## 2H-AlN, +1.2% [0001]/[11-20] shear strain
PW91 results
harmonic mean of the directional hole effective masses: 0.690 m₀
strain energy: 0.550 meV per atom
shear stress component: 1.339 GPa

## NbMoSe4 [P-6m2]
DFT (LDA) results
remark: doubtful: it includes the strain energy of another functional's geometry
E_form: -0.8 eV atom⁻¹

## PbSnO2, isolated sheet, uniaxial strain of +1% in the sheet plane, transverse to the shortest primitive vector
DFT (PBE) results
remark: doubtful
harmonic mean of the directional hole effective masses: 3.972 m₀

## HfZr2VO8 [Amm2]
CHGNet 0.3.0 (machine-learned potential) results
remark: without LO-TO splitting
highest Γ-point phonon frequency: 673 1/cm

## CsH2PO3Te [Cm]
MACE-MPA-0 (machine-learned potential) results
G_VRH: 9.08 GPa
E_Hill: 23.44 GPa
Poisson's ratio (Voigt–Reuss–Hill average): 0.290
longitudinal wave velocity of the polycrystalline aggregate: 2.992 km/s
polycrystalline transverse sound velocity: 1.626 km/s
θ_D from elastic constants: 196.9 K

## cubic perovskite BaTiO3
DFT (PBE) results
ΔE relative to C2221: 12.34 meV per atom

## PtPdGeSi [Pmc21]
WC results
electronic DOS in a window of about ±0.2 eV centered on the Fermi energy: 0.257 states/eV per atom

## YLuSi2O7 [C2/m], -1% biaxial strain in the (100) plane
DFT (r2SCAN) results
conduction-band effective mass: 0.50 m₀

## Al4As3Sb [Cm]
DFT (r2SCAN) results
mean atomic volume: 24 Å^3/atom

## Pb3Zr2Te7 [I4/mmm]
PET-OMAD-S (machine-learned potential) results
mean atomic volume: 32 Å^3/atom

## Pd4Au3Ag2Cd3 [P-3m1]
PET-OMat-S (machine-learned potential) results
lowest q = 0 optical phonon frequency ν_opt (minus sign if imaginary): 35.79 1/cm

## ScVSi2S2 [P4mm]
revTPSS results
remark: doubtful: it includes the strain energy of another functional's geometry
E_form: -0.9 eV atom⁻¹